DFT results

r2SCAN on r2SCAN+rVV10 geometries run on OH-terminated amorphous InGaZnO4 (6.9 OH nm⁻²), surface O atom (bonded to W of the adsorbate; accepting an H bond from O; 1.2 Å below the adsorbate-free surface's top heavy atom) beside the adsorbed product of the step O-H* + O-W(NtBu)2(NMe2)* → (O)2W(NtBu)2* + HNMe2 (earlier: W(NtBu)2(NMe2)2 binds at O-H and loses NMe2 as HNMe2), coverage 0.86 per nm² (remark: one small patch, and a learned potential made the glass; the surface is metastable, as it has a lower form; the product may have lower forms) finished: net Bader charge of the oxygen atom in the ground state = -1.04 e, Bader atomic charge q(O) in the core-hole final state, hole charge counted = -0.66 e
rev-vdW-DF2 run on cyclo[CH(SiH3)CHCHCHCH]* → (Cp)* + SiH3* over ZrSi2(021) with Si termination, indexed with c < a < b finished: transition-state Si–C bond length for the bond being broken = 2.13 angstrom, magnitude of the imaginary frequency at the transition state in the rigid-slab approximation = 95 cm^-1, Q_ads^TS (Bader, net) = -0.75 e, zero-point vibrational energy correction to the forward reaction barrier = -0.07 eV
RPBE on r2SCAN geometries run on Ti2AlC (P63/mmc), Hf migration by the vacancy mechanism, on Al's site, paired with a vacancy of Al (remark: not checked against measurements) finished: vacancy–solute binding energy, positive for attraction = 0.02 eV
DD-RSH-CAM run on YAG (yttrium aluminum garnet), Au_Y defect (remark: the carriers may be the host's own; a charge may not be stable) finished: maximum stable charge state, q_max = 2 e
LDA on r2SCAN+rVV10 geometries run on unsupported (001) nanosheet comprising 6 cationic layers of m-HfO2 (P21/c), 2×1 cell, bare, doped with 1 Ce for Hf per 53 Å² cell, dopants in the outermost cation layer (remark: not checked against measurements) finished: Ce incorporation energy per Ce (fluorite CeO2 in, monoclinic HfO2 out) = -0.463 eV per Ce, change in E_vac(dopant side) − E_vac(far side) due to doping = -0.68 eV
LAK on r2SCAN geometries run on amorphous In-Ga-Zn oxide (In:Ga:Zn = 5:1:6), Zn atom (bonded to 4 O; 3.31 Å from the defect) at an O vacancy holding two H (charge 0; as two H on metals; the missing O was bonded to 4 Zn; nearest metals Zn at 1.9 Å, Zn at 1.9 Å, Zn at 1.9 Å, Zn at 2.2 Å and Ga at 3.5 Å) (remark: such values missed their lab check; a learned potential made the glass) finished: ⁶⁷Zn NQCC (C_Q) = 20.9 MHz
r2SCAN+rVV10 on rev-vdW-DF2 geometries run on pristine (111) facet of Ni, ordered monolayer of the phosphonic acid C10H6F17O3P (R-PO(OH)2 → RPO3H* + ½ H2, R = 1H,1H,2H,2H-perfluorodecyl), 2.75 molecules per nm², 1 per cell (remark: this kind of calculation missed its lab check; such changes were mostly too negative) finished: Φ_coated − Φ_uncoated = 0.05 eV
r2SCAN molecular dynamics run on 4H-SiC(0001), with one H on each top Si atom, recoil ejection of C from the surface, kick 25° from the outward normal at a random open azimuth to the C atom, which has 4 C-Si bonds to the surface and lies 2.10 Å below the highest atom, 0.98 nm² cell at 0 K (remark: not checked against measurements) finished: outward kinetic energy of escaped carbon (estimated, 19.69 eV recoil) = 0.33 eV, outward kinetic energy of escaped carbon (estimated, 20.77 eV recoil) = 1.24 eV
r2SCAN+rVV10 run on wurtzite Al0.67Sc0.33N with Ca on 4.17% of the cation sites and Hf on 4.17% of the cation sites, stress-free, one quasi-random Al28Sc16Hf2Ca2N48 cell, uniform polarization reversal through the layered hexagonal structure finished: volume per cation site (TS) = 22.92 Å^3, axial ratio c/a of the saddle-point configuration = 1.290, calculated bandgap energy (at the transition state) = 1.90 eV
hybrid DFT (HSE06) run on baddeleyite (zirconium oxide), Ge_Zr-Ge_Zr pair, charge -1, spin 1/2, about C1 symmetry, nucleus: O with 1 Ge at 1.84 Å and 2 Zr at 2.07 to 2.15 Å, 1.84 Å from the atom with the most spin (remark: this charge is never the stable one) finished: isotropic hyperfine parameter a for ¹⁷O = -50.6 MHz, ¹⁷O dipolar hyperfine coupling T (A∥ = a_iso + 2T) = -13.8 MHz, C_Q(¹⁷O) = -3.81 MHz, η_Q = 0.36, ∫(ρ↑ − ρ↓) dV over the atom's Voronoi cell = 0.080 electrons, s-projected spin magnetization within the atom's PAW sphere = 0.006 electrons
r2SCAN with HSE06 band edges run on Si2CN4 (silicon carbodiimide nitride) (Aea2), Ru_Si defect (remark: a charge may not be stable; the carriers may be the host's own; a further charge may be stable) finished: maximum stable charge state, q_max = 2 e
HSE06-D3(BJ)//r2SCAN+rVV10 run on α-cristobalite SiO2(101) with a single-silanol density of 4.9 nm⁻², reaction OH* + phenol → OPh* + H2O (surface group's replacement), 1.63 nm² cell finished: E_LUMO of the reacted slab vs. vacuum (any gas-phase product removed) = -1.19 eV